* CuFe2S3 (Pnma), neutral Cu vacancy, 24-atom cell, from the pure elements: PET-OMat-S (machine-learned potential) formation energy E<sub>f</sub> 0.5 eV
* HfTaVC<sub>2</sub> (R3m, no. 160), neutral missing Hf atom, 35-atom supercell, referenced to the pure elements: MACE-MPA-0 (machine-learned potential) formation energy E<sub>f</sub> 3.5 eV
* In6N4PAs (P3m1), neutral P-on-In antisite (site 2 of 6), 36-atom cell, from the pure elements: GGA-PBEsol formation energy E<sub>f</sub> 0.9 eV
* Cd<sub>3</sub>InAlO<sub>6</sub> (R3m, no. 160), neutral missing O atom (site 2 of 6), 33-atom supercell, referenced to the pure elements: r2SCAN+D3(BJ) (remark: doubtful: it includes the strain energy of another functional's geometry) formation energy E<sub>f</sub> 2.7 eV
* HfSn2Pt2S10 (P3m1), neutral S vacancy (site 10 of 10), 45-atom cell, from the pure elements: rVV10 formation energy E<sub>f</sub> 4.0 eV
* K<sub>2</sub>PdF<sub>4</sub> (P4/mmm, no. 123), neutral missing Pd atom, 28-atom supercell, referenced to the pure elements: SevenNet-l3i5 (machine-learned potential) formation energy E<sub>f</sub> 2.6 eV
* Ba2SrAu6 (P-31m), neutral Sr-on-Ba antisite, 27-atom cell, from the pure elements: SevenNet-l3i5 (machine-learned potential) formation energy E<sub>f</sub> 0.0 eV
* Mo<sub>2</sub>S<sub>3</sub>Se (R3m, no. 160), neutral missing Mo atom (site 2 of 4), 36-atom supercell, referenced to the pure elements: r2SCAN+rVV10 formation energy E<sub>f</sub> 6.0 eV
* La2Ni4AgP3 (P-4m2), neutral La-on-Ni antisite (site 1 of 3), 30-atom cell, from the pure elements: PET-OMat-S (machine-learned potential) formation energy E<sub>f</sub> 2.2 eV
* Pd4Te5S3 (P3m1), neutral Te vacancy (site 2 of 5), 36-atom cell, from the pure elements: r2SCAN+rVV10 formation energy E<sub>f</sub> 0.8 eV
* BaZnOS (Pca2<sub>1</sub>, no. 29), neutral interstitial S, 32-atom supercell, referenced to the pure elements: r²SCAN formation energy E<sub>f</sub> 0.6 eV
* BaScAuSe<sub>3</sub> (P2<sub>1</sub>/m, no. 11), neutral missing Ba atom, 24-atom supercell, referenced to the pure elements: r²SCAN formation energy E<sub>f</sub> 5.2 eV